DFT results

orthorhombic BiB3O6; r2SCAN+rVV10; formation energy from the elements -2.37 eV per atom
Ti2WZn (space group Fm-3m); r2SCAN; formation energy from the elements -0.08 eV per atom
Ta3W12MoN24 (space group Cm); r2SCAN; formation energy from the elements -0.73 eV per atom
rhombohedral Pt2As3 (space group R-3c); r2SCAN; formation energy from the elements -0.32 eV per atom
Co3Al4 (space group R-3m); r2SCAN; formation energy from the elements -0.40 eV per atom
orthorhombic SrY2O4 (space group Pnma); r2SCAN; formation energy from the elements -3.63 eV per atom
rhombohedral TiNi3Zn4 (space group R-3m); PBEsol; formation energy from the elements -0.18 eV per atom
orthorhombic NbCuSi (space group Pnma); r2SCAN; formation energy from the elements -0.50 eV per atom
monoclinic Ni8Ir15Au4 (space group C2/m); r2SCAN; formation energy from the elements 0.06 eV per atom
rhombohedral Na6Ba2SrTe6 (space group R-3); r2SCAN+rVV10; formation energy from the elements -1.49 eV per atom
RaCa7W7MoO32 (space group P1); r2SCANh; formation energy from the elements -2.81 eV per atom
orthorhombic CaYAlO4 (space group Pnma); r2SCAN; formation energy from the elements -3.52 eV per atom
tetragonal ordered CdSe0.2S0.8 (space group I4/m); r2SCAN; formation energy from the elements -0.71 eV per atom
rhombohedral CsRb2Bi2Ta3O12 (space group R-3m); r2SCAN; formation energy from the elements -2.40 eV per atom
orthorhombic In2Ge2S5 (space group Pna2_1); r2SCAN; formation energy from the elements -0.48 eV per atom
Al3Si33BC36 (space group Cm); r2SCAN; formation energy from the elements -0.23 eV per atom
cubic Ti3Sn (space group Fm-3m); r2SCAN; formation energy from the elements -0.26 eV per atom
triclinic Ca7Y5Os4O24 (space group P1); r2SCANh; formation energy from the elements -2.78 eV per atom
monoclinic BiMgZnVO6 (space group P2_1/m); r2SCAN; formation energy from the elements -2.20 eV per atom
orthorhombic CrSnF7 (space group C222_1); r2SCAN; formation energy from the elements -2.81 eV per atom
trigonal LaAu3O6 (space group P-3m1); r2SCAN; formation energy from the elements -1.13 eV per atom
rhombohedral LaBiNiGeO6 (space group R3); r2SCAN+U; formation energy from the elements -2.16 eV per atom
Cs6WO4TeF2 (space group F-43m); r2SCAN+rVV10; formation energy from the elements -2.29 eV per atom
monoclinic Ba3Sr4Ge13 (space group P2_1/m); PBEsol; formation energy from the elements -0.54 eV per atom
orthorhombic Al4O2(BO4)(BO3) (space group Cmc2_1); r2SCAN; formation energy from the elements -3.03 eV per atom; vs experimental value: Al4O2(BO4)(BO3) (phase not stated): formation enthalpy = -1121.1 kcal/mol, or -3.241 eV/atom (298 K)
trigonal Ti2Os3Ge (space group P-3m1); r2SCAN; formation energy from the elements -0.57 eV per atom
trigonal Ca2CuAl2Si3 (space group P3m1); PBEsol; formation energy from the elements -0.33 eV per atom
tetragonal PbAu8In7Se16 (space group P-4); r2SCAN; formation energy from the elements -0.44 eV per atom
rhombohedral U3Pt4 (space group R-3); r2SCAN; formation energy from the elements -0.88 eV per atom
monoclinic Li4Ca3Si2N6 (space group C2/m); r2SCAN; formation energy from the elements -1.15 eV per atom
monoclinic BiIn2O3F3 (space group P2/c); r2SCAN; formation energy from the elements -2.16 eV per atom
PbCoMnF6 (space group R3); HSE06; formation energy from the elements -2.56 eV per atom